Computed values

hafnium orthosilicate (HfSiO4) (I41md, no. 109) was studied in MACE-MPA-0 (machine-learned potential) (remark: doubtful: the cell and its end members may not have kept one structure), where its energy of mixing from SiO2 and HfO2 in the P42/mnm structure equals 150.4 meV/atom.